cobalt thermal ALD on Co(0001), precursor CoH(PF3)4, second reactant O2, third reactant NH3, doses: 10 Pa for 2 s then 100 Pa for 10 s then 100 Pa for 10 s, with 5 s purges by a mean-field microkinetic model on rev-vdW-DF2 (worse than guessing on published processes) (remark: this model missed its lab check; may miss an oxide, with no Hubbard U; no growth of Co, with solid Co3O4 favoured; that may be false, as this functional puts deposition too far uphill) → net Co GPC at 100 °C 0.11 atoms/nm²
thermal ALD of CoSi2 on Si-terminated CoSi2(111) from Co(EtCp)2, then SiH3CH3, doses: 10 Pa for 2 s then 100 Pa for 10 s, with 5 s purges by a mean-field microkinetic model on rev-vdW-DF2 (worse than guessing on published processes) (remark: this model missed its lab check; growth from the precursor alone may be false; the model has no sink for the precursor's carbon, so any that stays limits growth; no growth of CoSi2, with solid C favoured; that may be false, as this functional puts deposition too far uphill) → net Co GPC at 200 °C 0.00 atoms/nm², net Si GPC at 200 °C 0.00 atoms/nm², net Si GPC at 400 °C 0.12 atoms/nm²